Formula	Symmetry	Theory	Remark	Net magnetic moment [μB per atom]
LiSc2Te3	Immm	r2SCAN	-	0.00
ordered Sr₀.₇₅Ca₀.₂₅TiO₃	No. 6	r2SCAN	-	0.00
La3O3Se	C2/m	r2SCAN	the magnetic order is undecided	0.14
La3TiO	Pm-3m	PBEsol	-	0.00
HfZn	No. 221	r2SCAN	-	0.00
NiFeGaO₄	No. 74	r2SCAN	-	0.43
Ga₇Rh₈RuF₄₈	No. 148	r2SCAN0	the magnetic order is undecided	0.02
Hf20Ag3AuSn12	P-31m	r2SCAN	-	0.00
YAG (yttrium aluminum garnet)	-	HSE06	-	0.00
Sr24TaW7O48	P-1	r2SCANh	the magnetic order is undecided	0.01
Sr23CaHf4O32	Cmmm	r2SCAN0	-	0.00
PdCu₃Ga₈	No. 221	MS2	-	0.00
HgCd₂Se₃	No. 9	r2SCAN+rVV10	-	0.00
Mn₁₁Sn₈	No. 62	r2SCAN	-	2.12
Tl₃AsSe₄	No. 62	r2SCAN+rVV10	-	0.00
MoMn2B4	Immm	r2SCAN	-	0.61
CaLa₂B₂N₄	No. 71	r2SCAN+rVV10	-	0.00
BaCrF₅	No. 19	r2SCANh	-	0.00
La2Rh4P3	P-62m	r2SCAN	-	0.00
Co23B6	Fm-3m	r2SCAN	-	1.19
Cs₂NaGdBr₆	No. 225	r2SCAN	the magnetic order is undecided	0.70
Pr3NbO4Cl6	P63/m	r2SCAN+rVV10	4f moments left out	0.00
RaAg₂GeS₄	No. 121	r2SCAN	-	0.00
BaSe₃ (barium triselenide)	No. 113	r2SCAN	-	0.00